Calculations on silicon segregated at the Rh(111)∥TiN(001) coincidence interface (most stable site, one solute atom per 1.00 nm², matched at 16:11 surface cells, rotated by 4.3°, TiN strained by 2.4% and -0.8%) with r2SCAN (remark: an idealized interface, with no sites tried inside the TiN) yield a shortest Si-Rh distance from the solute of 2.43 Å, a shortest Si-Ti distance from the solute of 2.88 Å, a shortest Si-N distance from the solute of 3.25 Å, a net Bader charge of the Si solute of 0.64 e and a Voronoi polyhedral volume of the Si solute atom of 13.3 Å3.